DFT results

alpha-cristobalite SiO₂ (101) surface carrying 4.9 × 10¹⁴ single silanols/cm², band of the bend of OH bonded to Hf and Si (mixed with the Si-O stretch of O bonded to Hf and Si; 2 modes per cell) at the reacting site after the step O-HfCl3* + NH3 → O-HfCl2(NH2)* + HCl (earlier: HfCl4 binds at O-H and loses Cl as HCl), lateral cell size 1.6 nm² / r2SCAN+rVV10 (remark: such values missed their lab check in r2SCAN+rVV10; the product may have lower forms) / lowest harmonic normal-mode frequency within the band: 1032 1/cm / maximum harmonic wavenumber among the band's modes: 1057 1/cm / harmonic vibrational frequency for an electric field normal to the surface: 1053 1/cm / harmonic frequency ω as probed by a surface-parallel IR field: 1035 1/cm
2×1-reconstructed (100) face of silicon with each row consisting of identically oriented NH₂–Si–Si–H dimers, band of the rock of NH2 bonded to Si (2 modes per cell) at the reacting site after the step N-H* + HfCl4 → N-HfCl3* + HCl, lateral cell size 1.2 nm² / r2SCAN+rVV10 (remark: the product may have lower forms) / lowest harmonic normal-mode frequency within the band: 824 1/cm / maximum harmonic wavenumber among the band's modes: 829 1/cm
β-Si₃N₄(0001) covered with NH₂ (6.0 nm⁻²) and NH (6.0 nm⁻²), band of the scissor of NH2 bonded to Si (5 modes per cell) at the reacting site before the step Mo(CO)6 → Mo(CO)5* + CO, lateral cell size 1.5 nm² / r2SCAN+rVV10 (remark: such values missed their lab check in r2SCAN+rVV10) / lowest harmonic normal-mode frequency within the band: 1522 1/cm / maximum harmonic wavenumber among the band's modes: 1534 1/cm / harmonic vibrational frequency for an electric field normal to the surface: 1534 1/cm / harmonic frequency ω as probed by a surface-parallel IR field: 1524 1/cm
2×1-reconstructed (100) face of germanium with each row consisting of identically oriented OH–Ge–Ge–H dimers, band of the antisymmetric C-H stretch of CH3 bonded to N (the 3rd highest in wavenumber of 3 such; 4 modes per cell) at the reacting site after the step O-H* + Hf(NEtMe)4 → O-Hf(NEtMe)3* + HNEtMe, lateral cell size 1.3 nm² / r2SCAN+rVV10 (remark: the product may have lower forms) / lowest harmonic normal-mode frequency within the band: 2973 1/cm / maximum harmonic wavenumber among the band's modes: 2997 1/cm / harmonic vibrational frequency for an electric field normal to the surface: 2984 1/cm / harmonic frequency ω as probed by a surface-parallel IR field: 2990 1/cm